Q: What does vdW-DF2 give for the (1 1 0) surface of Cs2NaTiCl6 in Fm-3m (14.6 Å slab) (remark: doubtful: it includes the strain energy of another functional's geometry)?
A: The specific surface energy is 0.31 J/m².

Q: What does DFT-r2SCAN give for HgZnCdSSe2 in P1?
A: The polycrystalline shear modulus in the Voigt-Reuss-Hill approximation is 19.12 GPa, the modulus of elasticity (Hill average) is 51.68 GPa, the ΔE_mix vs. Cm HgZn2SSe2 and Cm HgCd2SSe2 is 0.706 meV per atom, the Poisson's ratio νH in the Hill approximation is 0.352, the longitudinal wave speed cL in a polycrystal is 3.694 km/s and the polycrystalline transverse sound velocity is 1.767 km/s.

Q: What does DFT-PBEsol give for ordered Hf0.2Zr0.8Co in P4/mmm?
A: The a is 3.143 angstrom and the unit-cell parameter c is 15.63 angstrom.

Q: What does optPBE-vdW give for a neutral missing Hf atom in HfPtPd2 in P4/mmm (32-atom simulation cell, with respect to the elemental phases) (remark: doubtful: it includes the strain energy of another functional's geometry)?
A: The ΔEf is 3.52 eV.

Task: estimate the DFT-PBEsol result for the (110) surface of Hf2VZn in P4/mmm (11.6 Å film).
Answer: workfunction 4.33 eV

Q: What does BEEF-vdW give for CoB2O4 in C2/c (remark: not the ground state)?
A: The max. atomic spin moment ms is 2.624 μB.

Q: What does DFT (LDA) give for a neutral missing O atom in Zr4C2NO in R-3m (32-atom simulation cell, with respect to the elemental phases) (remark: doubtful: it includes the strain energy of another functional's geometry)?
A: The ΔEf is 5.49 eV.

Task: estimate the TM result for the (0001) surface of Pt7Au2 in P-31m (13.7 Å slab).
Answer: theoretical band gap Eg 0.00 eV

Task: estimate the DFT-HSE06 result for the (0 1 0) surface of Nb5Ru6Pd in Immm (10.1 Å slab).
Answer: electronic DOS in a window of about ±0.2 eV centered on the Fermi energy 0.409 states/eV per atom

Q: What does DFT-r2SCAN give for Zr substituting for Ta in baddeleyite-type TaNO (1/8 substitution)?
A: The a is 5.008 angstrom, the lattice parameter b is 5.093 angstrom, the unit-cell parameter c is 5.165 angstrom, the mean dopant-site bond length (CN = 7) is 2.177 angstrom and the lattice volume change on a per-atom basis is 1.540 %.

Q: What does DFT (LDA) give for the (11-20) surface of Zr4SnC2Sb in P-6m2 (8.4 Å slab)?
A: The electronic DOS in a window of about ±0.2 eV centered on the Fermi energy is 0.490 states/eV per atom.

Task: estimate the SevenNet-l3i5 (machine-learned potential) result for a neutral Pd vacancy (site 2 of 3) in Pd3CuZn in Cmcm (30-atom cell, from the pure elements).
Answer: ΔEf 1.47 eV